DFT results

At the HSE06 ΔSCF on r²SCAN+rVV10 geometries level, a surface Hf atom (bonded to 6 O, and to Cl of the adsorbate; 1.3 Å below the adsorbate-free surface's top heavy atom) beside reacted SiH3Cl (split into SiH3 (on O) and Cl (on Hf)) on amorphous HfO2 surface at a coverage of 6.7 OH per nm² (adsorbed at an areal density of 0.84/nm²) (remark: its lab check passed, but had no case like this; one small patch, and a learned potential made the glass; its calibration, in a metal, may not carry over; other products may be lower; less sure for a transition metal in a compound) shows a core-level Hf 4f7/2 binding energy (from the vacuum level of the adsorbate-free surface, calibrated to one measured line) of 21.44 eV.